First-principles data

cubic zirconium silicate (F4̄3m, cubic) by LDA -> static relative permittivity 4; vs expt.: ZrSiO4 (tetragonal, I41/amd): static permittivity = 12
rhombohedral HfSi₅N₈ (R3̄m, rhombohedral), cell parameters taken from GeSi₅N₈ by PBEsol -> static relative permittivity 20